[r2SCAN+rVV10] LiBiPo2 (R-3m): bulk modulus B0 = 33 GPa